First-principles data

Formula  System  Theory  Remark  Result
GaN (P63mc) with Sn on 1.39% of the Ga sites (6.1×10²⁰ cm⁻³)  periodic array of neutral dopants, at the undoped r2SCAN lattice  r2SCAN  not checked against measurements  mean lattice strain Δa/a on cell relaxation 0.236 %; (c − c₀)/c₀ expected on cell optimisation 0.285 %; fractional change in lattice spacing normal to c if the supercell were relaxed 0.211 %; solute lattice expansion coefficient (linear strain per solute number density) 3.86 Å³; calculated bandgap shift caused solely by the dopants' lattice strain -0.050 eV
In-site-doped InAs (F-43m) with 6.6×10²⁰ Sn atoms per cm³ (3.7% of that sublattice)  host at its undoped r2SCAN+rVV10 lattice constants, with regularly spaced neutral dopants  r2SCAN  not checked against measurements; rough, as the carriers share unlike valleys  mean lattice strain Δa/a on cell relaxation 0.209 %; solute lattice expansion coefficient (linear strain per solute number density) 3.17 Å³; calculated bandgap shift caused solely by the dopants' lattice strain -0.034 eV
3C-SiC (F-43m) with Sb on 1.56% of the C sites (7.6×10²⁰ cm⁻³)  periodic array of neutral dopants, at the undoped r2SCAN lattice  r2SCAN  not checked against measurements  mean lattice strain Δa/a on cell relaxation 0.565 %; solute lattice expansion coefficient (linear strain per solute number density) 7.48 Å³; calculated bandgap shift caused solely by the dopants' lattice strain 0.011 eV
SiGe (F-43m) with P on 0.926% of the Si sites (2.2×10²⁰ cm⁻³)  ordered alloy, periodic array of neutral dopants, at the undoped r2SCAN lattice  r2SCAN  not checked against measurements  mean lattice strain Δa/a on cell relaxation -0.025 %; solute lattice expansion coefficient (linear strain per solute number density) -1.15 Å³; calculated bandgap shift caused solely by the dopants' lattice strain -0.001 eV
Ta-substituted 2H-WSe₂ (P63/mmc, 12.5% of the W sublattice, 2.0×10²¹ dopants/cm³)  layered crystal in bulk form, ordered neutral dopants, lattice vectors from the r2SCAN+rVV10-relaxed undoped crystal  r2SCAN+rVV10  not checked against measurements; rough, as the carriers share unlike valleys  mean lattice strain Δa/a on cell relaxation 0.129 %; (c − c₀)/c₀ expected on cell optimisation -0.955 %; fractional change in lattice spacing normal to c if the supercell were relaxed 0.670 %; solute lattice expansion coefficient (linear strain per solute number density) 0.64 Å³; calculated bandgap shift caused solely by the dopants' lattice strain -0.052 eV
1.85 at.% Ga-substituted Ge (Fd-3m, impurity density 8.1×10²⁰ cm⁻³)  periodic charge-neutral doping, pristine r2SCAN lattice constants  r2SCAN  -  mean lattice strain Δa/a on cell relaxation 0.004 %; solute lattice expansion coefficient (linear strain per solute number density) 0.05 Å³
InGaZnO₄ (space group R3m) doped with 1.4×10²¹ cm⁻³ Tl on 11.1% of the Ga sites  crystal with Ga and Zn segregated by layer, superlattice of neutral dopant atoms, dopant-free r2SCAN cell parameters  r2SCAN  not checked against measurements  mean lattice strain Δa/a on cell relaxation 0.571 %; (c − c₀)/c₀ expected on cell optimisation 0.291 %; fractional change in lattice spacing normal to c if the supercell were relaxed 0.710 %; solute lattice expansion coefficient (linear strain per solute number density) 4.19 Å³; calculated bandgap shift caused solely by the dopants' lattice strain -0.059 eV
SnO₂ (tetragonal, P42/mnm) with 4.17% Ce occupancy of the Sn site (1.1×10²¹ cm⁻³)  periodic charge-neutral doping, pristine r2SCAN lattice constants  r2SCAN  not checked against measurements  mean lattice strain Δa/a on cell relaxation 0.415 %; (c − c₀)/c₀ expected on cell optimisation 0.518 %; fractional change in lattice spacing normal to c if the supercell were relaxed 0.364 %; solute lattice expansion coefficient (linear strain per solute number density) 3.61 Å³; calculated bandgap shift caused solely by the dopants' lattice strain -0.149 eV